DFT results

We ran r2SCAN+D4 on Br substituting for I in a sheet of AcFI2 (1 in 18) and found that its valence band maximum below the vacuum level is 7.03 eV.
When a (110) film of BeGeN2 (about 7 Å thick (on the ordered crystal's own axes)) is calculated with rVV10, the valence band maximum below the vacuum level is 6.04 eV.
When the (100) facet of ordered Rb0.5K0.5SbS2 (C2, monoclinic) (11.4 Å thick) is calculated with HSE06, the valence band maximum below the vacuum level is 5.25 eV.
We ran PBEsol on the (001) surface of BiGaO3 (P21/c) (7.5 Å film) and found that its valence band maximum below the vacuum level is 5.85 eV.